First-principles data

nitrogen impurity at a Σ13 (431)/[-111] symmetric tilt grain boundary in face-centered cubic copper, interstitial site, solute coverage 3.07 atoms/nm²; r2SCAN (remark: the solute changed the boundary's structure); shortest N–Cu interatomic distance 2.00 Å; N solute Bader net charge -1.23 e; dilation normal to the GB plane relative to the clean GB 0.07 Å